* Cu2MnGeS4 (space group I-42m), -1% biaxial strain in the (001) plane: r2SCAN strain along the (001) plane normal 1.293 %
* Nb2V2Pt (space group P2/m): PBEsol volume per atom 15.1 Å³/atom
* Ba4BiO6 (space group R-3c): r2SCAN+D3(BJ)-ATM (remark: doubtful: it includes the strain energy of another functional's geometry) E_form -2.44 eV per atom
* Al7N3As3Sb (space group Imm2): r2SCAN E_form -0.62 eV per atom